Computed values

We ran SevenNet-l3i5 (machine-learned potential) on PdSe (F-43m, #216) and found that its formation enthalpy is -0.27 eV per atom. When SeZn (P6422, #181) is calculated with DFT-PBEsol, the ρ is 5.936 g/cm3, the mean NN distance is 2.477 Å, the lattice constant a is 3.947 Å, the unit-cell edge length c is 8.978 Å and the average Zn-site bond length (2 nearest neighbors) is 2.477 Å. In the lab, SeZn (cubic, F-43m) shows a density of 5.26 g/cm³.